DFT results

Ru2Ir3Zn (space group P4/mmm) | PBEsol (remark: without LO-TO splitting) | highest phonon wavenumber at q = 0 (without LO–TO splitting) 258 cm^-1
LaAl3Si (space group I4mm), neutral La vacancy, 25-atom cell, from the pure elements | AM05 (remark: doubtful: it includes the strain energy of another functional's geometry) | E<sub>form</sub> 3.48 eV
MgPt<sub>6</sub>Bi (space group P4/mmm), neutral antisite Bi on the Pt sublattice (next to 4 Bi and 8 Pt), relative to the pure elements, supercell of 32 atoms | PBEsol | E<sub>form</sub> 2.63 eV
Mg<sub>6</sub>Pd<sub>2</sub>Cu(11-20) (space group P-3m1), film 9.1 angstroms in thickness | optB88-vdW | work function 4.08 eV
YSc<sub>2</sub>GaC (space group P4/mmm) | optB86b-vdW | atomic volume 19.3 Å³ per atom
PdAu2 (space group R-3m), (10-11) surface, 6.1 Å film | r2SCAN | average nearest-neighbor distance 2.748 Å | slab thickness d between the centres of the outermost atoms 5.324 Å | closest atom–atom distance 2.694 Å
Pt<sub>3</sub>Pd<sub>2</sub>, film, in (110) orientation,, ≈8-Å-thick layer, film plane {100} in the underlying cubic frame, outermost Pd exchanged for Ni | PBEsol | near-Fermi-level density of states (DOS, window half-width ≈ 0.2 eV) 1.862 states/eV per atom | DOS spin polarization near E<sub>F</sub> -18.81 % | largest atomic spin magnetic moment 0.796 μB
BaAg<sub>2</sub>BiAs(1 0 0) (space group P4/nmm), film 9.4 angstroms in thickness | HSEsol | computed bandgap energy 0.00 eV
NaLi<sub>3</sub>Cu<sub>2</sub>As<sub>2</sub> (space group Pm) | PET-MAD-S 1.6 (machine-learned potential) | isotropic shear modulus μ (Hill approximation) 21.47 GPa | Hill-averaged Young's modulus 54.28 GPa | maximum zone-centre vibrational frequency of the computational cell 340.1 cm^-1 | excess enthalpy over a mechanical mixture of Cmcm Na<sub>2</sub>CuAs and Cmcm Li<sub>2</sub>CuAs 24.76 meV atom⁻¹ | ν<sub>VRH</sub> 0.264 | longitudinal wave velocity of the polycrystalline aggregate 4.149 km/s
monoclinic gallium(II) telluride | LDA | computed largest gap near E<sub>F</sub> 0.933 eV | computed E<sub>LUMO</sub> − E<sub>HOMO</sub> 0.933 eV; vs experiment: band gap = 1.66 eV (298 K)
Ba<sub>2</sub>LaTaO<sub>6</sub> (space group R-3), Ta-site Ir, 1 out of 4 | evGW@r²SCAN | computed largest gap near E<sub>F</sub> 2.226 eV | computed E<sub>LUMO</sub> − E<sub>HOMO</sub> 1.742 eV
Nb<sub>2</sub>RuCo<sub>3</sub>(10-10) (space group P6<sub>3</sub>/mmc), film 4.1 angstroms in thickness | HSE06 | magnetization M 0.84 μ_B/atom